Crystal  System  Method  Remark  Transition level above valence band of amorphous In3GaZn2O8 (+5/0) [eV]
O-site N with added H close to the a-HfO2/a-In3GaZn2O8 interface  2.6 Å deep in a-In3GaZn2O8, measured from interface 1  HSE06  one site in one model; the glass itself may hold the carrier; the passivant doesn't stay bonded at the defect; a nearby site is lower; a lower state of another sort isn't counted; includes a wider rearrangement of the stack; this method missed its lab check  1.58